Crystal, Space group, System, experiment, Functional, Remark, Result
HfZrN2, P-6m2, -, -, PBE, doubtful, mean carrier speed at the Fermi energy 4.726 10⁵ m/s
2H-SnS2, P-3m1, "sheet, 2 layers", "SnS2 (P-3m1): ionisation energy = 6.44 eV (single crystal, 300 K, slight surface contamination, possible band bending, XPS)", PBE0@PBE, -, valence band maximum below the vacuum level 7.65 eV